## β-Si3N4(0001) (NH2: 6.0 nm⁻², NH: 6.0 nm⁻²), etch step (*N)2SnF2 + H2O(g) → (*N)SnF2(OH) + *NH (H2O breaking the Sn-N back bond; once the site has reacted with 1 HF; Sn in place of the reacting Si atom; the site also has a dative bond to *NH2), simulation cell of 1.50 nm²
rev-vdW-DF2//r2SCAN+rVV10 results
remark: not checked against measurements
energy change on adsorption of the intact reactant (negative if bound): -0.58 eV
reaction energy from separated reactants to product: -0.36 eV

## Ge (Fd-3m) doped with 1.56 at.% substitutional B (6.8×10²⁰ cm⁻³), neutral dopants in a periodic supercell, undoped r2SCAN lattice parameters, without SOC, CBM taken at L
LAK on r2SCAN geometries results
remark: the same calculation in HSE06 missed its lab check
calculated doping-induced band gap change between the host-like band edges: -0.034 eV

## gaseous OsS⁻, quartet, anion of: osmium monosulfide
PBE0-D3(BJ)//ωB97X-D3(BJ) results
electronic energy difference (sextet minus quartet): 0.39 eV

## amorphous Al2O3 with 7.2 OH per 100 Å² of surface, pentakis(dimethylamido)tantalum adsorbed, A = 1.11 nm² per cell
ωB97M-V//r2SCAN+rVV10 results
remark: not checked against measurements; crowded by its periodic images; includes a rearrangement of the surface; one patch of a glass that a learned potential made; the slab has a lower form
adsorption energy of the intact molecule, negative when bound: -1.86 eV

## gas-phase dissociation Zr(SiH3)(OMe)3⁻ → Zr(SiH3)(OMe)2 + OCH3⁻
ωB97M-V//ωB97X-D3(BJ) results
remark: not checked against measurements
E_diss at 0 K: 3.75 eV

## (111) surface of TiN with a full oxygen overlayer where the next nitrogen layer would lie and hydrogen on every third oxygen atom, N atom (bonded to O, and to 3 Ti of the surface) of intact adsorbed NO, adsorption density 1.08 nm⁻²
RPBE ΔSCF on r2SCAN+rVV10 geometries results
remark: not checked against measurements; an idealized termination; a bond of the surface opens
XPS chemical shift of N 1s vs. N bonded to 3 H in NH3(g) (adsorbate-free surface work function added): -4.62 eV

## bare Mo(110), reaction MoO2Cl2 → MoO2Cl2* (between the inhibitors) at a full inhibitor layer of pivalic acid (bound by tBuCOOH → C5H9O* + O* + ½ H2; 2.6 per nm²), 1.54 nm² cell, gas at 10 Pa
transition-state theory on optB88-vdW//r2SCAN+rVV10 results
remark: not checked against measurements; from a constrained structure, not a true saddle; the inhibitors move aside, over an unknown barrier; the top may be a constrained point on the way into the layer; with estimated vibrations
log k (base 10, k in s⁻¹) for the surface reaction from the adsorbed state at 400 °C: 8.8

## gas-phase ion-pair formation e⁻ + i-C3F7OCH3 → CH3OC(CF3)2⁺ + F⁻ + e⁻, parent molecule: heptafluoroisopropyl methyl ether
B2GP-PLYP-D3(BJ)//ωB97X-D3(BJ) results
remark: not checked against measurements
0 K thermochemical threshold energy: 9.39 eV